DFT results

Mg₂TiGeO₆ (space group C2/m, No. 12) was studied in DD-r²SCANH, where its computed min. direct gap equals 4.875 eV.